{"formula": "zinc-doped GaAs (F-43m) with a dopant concentration of 8.1×10²⁰ atoms/cm³ (3.7% of the gallium replaced)", "case": "periodic array of neutral dopants, at the undoped r2SCAN lattice, no spin-orbit coupling", "xc": "TASK on r2SCAN geometries", "remark": "not checked against measurements", "change in VBM energy due to doping, with the host atom cores as reference [eV]": 0.106, "remaining spectral weight at the top of the valence band [%]": 96, "atom-projected weight of Zn at the valence band edge EV [%]": 2.6, "ΔE_CBM (doped minus undoped, host cores aligned) [eV]": 0.066, "unfolded spectral weight of the conduction band minimum [%]": 96, "Zn character of the CBM [%]": 0.3}